Calculated properties

[r2SCAN meta-GGA] Au3In in No. 59, (100) surface plane, 9.4 Å slab (remark: doubtful: it includes the strain energy of another functional's geometry): surface energy γ = 0.70 J m-2
[optB88-vdW] NaReO4 in No. 88, (001) surface plane, 11.5 Å slab: electron affinity = 4.82 eV
[DFT (PBEsol)] WZrSi2 in No. 26, (010) surface plane, 5.0 Å slab: calculated VBM–CBM gap = 0.00 eV
[DFT (PBE)] Ga4AlAs5 in No. 44, (100) surface plane, 8.1 Å slab (remark: doubtful: it includes the strain energy of another functional's geometry): surface energy γ = 0.59 J m-2
[DFT (PBE)] pyrophanite (MnTiO3) in R-3, V substituting for Ti, 1 in 8: energy of substitution = 2.29 eV
[PBE+D3(BJ)] MgZnO2 in No. 156, (11-20) surface plane, 8.2 Å slab: electron affinity = 3.57 eV
[DFT (PBE)] K2BrCl in No. 123: calculated largest gap near EF = 4.811 eV, calculated E_gap (HOMO-LUMO) = 4.811 eV
[HSE03] rutile HfO2, (001) surface plane, 8.0 Å slab: electron affinity = 1.85 eV [expt.: HfO2 (phase not stated): electron affinity = 2.5 eV]
[DFT-LDA] HfFeGe in No. 189 (remark: doubtful): degree of spin polarisation around EF = -5.26 %, maximum atom-resolved spin moment = 0.212 μB
[HSE06@PBE] SiGe in No. 51: calculated Eg (direct) = 1.177 eV
[SevenNet-l3i5 (machine-learned potential)] delafossite CuInO2 in R-3m, (10-10) surface, 5.8 Å film: surface energy γ = 1.07 J m-2
[DFT (PBEsol)] KHgSb in P63/mmc, neutral Hg vacancy, 24-atom cell, from the pure elements (remark: doubtful): energy of formation = 1.33 eV
[HSE06@PBE] AlN, (001) film, about 8 Å thick, with In for the outermost Al: electron affinity = 1.52 eV
[WC] hexagonal close-packed Y, (0001) surface plane, 13.9 Å slab: electronic DOS in a window of about ±0.2 eV centered on the Fermi energy = 2.314 states/eV per atom
[PET-OMat-S (machine-learned potential)] ZnP2 in No. 92, (001) surface plane, 9.2 Å slab: surface energy γ = 0.47 J m-2
[vdW-DF2] IrCu2 in No. 164, neutral V_Ir, -1.5% biaxial strain in the (0001) plane (cubic {111}), 27-atom supercell: electronic DOS in a window of about ±0.4 eV centered on the Fermi energy = 0.628 states/eV per atom
[r2SCAN meta-GGA] BGaAlP3 in No. 44, (010) surface plane, 7.2 Å slab: electron affinity = 4.80 eV
[DFT (PBE)] Mo2Si3C5 in R3m, Sb substituting for Si (site 3 of 3), 1 in 12: lattice parameter a = 3.138 Å, c-axis length = 41.10 Å, average of the 4 shortest interatomic distances from the doping site = 2.090 Å, relative change in volume per atom = 2.164 %
[r2SCAN meta-GGA] Cs3Rb2Ca2As3 in No. 44: formation enthalpy = -0.72 eV/atom
[PBEsol+D3(BJ)] SrAlGe, thin (11-20)-oriented layer, thickness: approx. 11 Å, indexing: ordered cell, substitution: Ga for outermost Al: work function = 3.81 eV
[SevenNet-l3i5 (machine-learned potential)] AgBiOTe in No. 129: lowest Γ-point phonon frequency excluding acoustic modes (imaginary reported as negative) = 20.33 cm-1
[PBEsol+SOC] TaAs in I41md, (110) surface, 7.3 Å film: work function = 4.33 eV
[DFT-LDA] Co2NiSi6 in P-3m1: electronic DOS in a window of about ±0.4 eV centered on the Fermi energy = 0.223 states/eV per atom
[DFT (PBEsol)] SiSn in No. 160: lattice parameter a = 4.222 Å, c-axis length = 52.12 Å